Q: What does r2SCAN give for a (20-21)-oriented surface of AlNZr2 [#194]?
A: The specific surface energy is 1.9 J/m2.